DFT results

wurtzite GaN [P63mc], Cd on Ga's site next to Zn on Ga's site, charge -1, spin 1/2, about C1 symmetry, nucleus: Ga with 4 N at 1.92 to 1.95 Å, 3.54 Å from the atom with the most spin | HSE06 hybrid DFT (remark: the isotropic part lacks core polarization) | principal value of A(⁶⁹Ga) closest to zero -16.9 MHz | intermediate-magnitude principal value of the ⁶⁹Ga hyperfine tensor -17.8 MHz | gallium-69 hyperfine parameter along the principal axis of strongest coupling -18.3 MHz